First-principles data

PBEsol on HSE06 geometries run on wurtzite ZnO (P63mc), N on O's site next to interstitial H, charge +1, spin 1/2, about Cs symmetry, nucleus: Zn with 3 O at 1.90 to 1.93 Å and 1 H at 2.09 Å, 2.76 Å from the atom with the most spin (remark: the isotropic part lacks core polarization) finished: isotropic ⁶⁷Zn hyperfine coupling a = -4.23 MHz, axial ⁶⁷Zn hyperfine coupling b (A∥ = a + 2b) = 0.58 MHz